Compound  System  Method  Remark  Lower limit of log10 of the uptake rate on TiN(100) over that on Si3N4 (350 °C)  Upper limit of log10 of the uptake rate on TiN(100) over that on Si3N4 (350 °C)
bare (100)-oriented TiN relative to amorphous Si3N4 with surface group densities of 4.3 nm⁻² for NH2 and 4.3 nm⁻² for NH  initial uptake of RuO4 after the inhibitor trichloro(propyl)silane (100 Pa; a full layer wherever it stays), precursor partial pressure 10 Pa  transition-state theory on rev-vdW-DF2//r2SCAN+rVV10 (no better than guessing on published processes)  this method missed its lab check on sticking probabilities; first steps on ideal surfaces, not a film's selectivity; one patch of a glass that a learned potential made; the limits are for a further step that takes 1 s or no time; the slab has a lower form; this approach missed its lab check on selectivity; uptake on Si3N4 may be too low; uptake on TiN(100) may be too high  9.6  11.4